First-principles data

Ni15Sn4Sb (P4/mmm), Bi substituting for Sn (site 1 of 2), 25% Bi
functional: r2SCAN
remark: doubtful: the average over energy may be far from the value at the Fermi level itself, and can even change the other way
electronic density of states near the Fermi level (within about 0.4 eV): 0.646 states/eV per atom

ZrNb3C2N2 (#123), Pb substituting for Zr, 1 in 4
functional: PBEsol
electronic density of states near the Fermi level (within about 0.4 eV): 0.373 states/eV per atom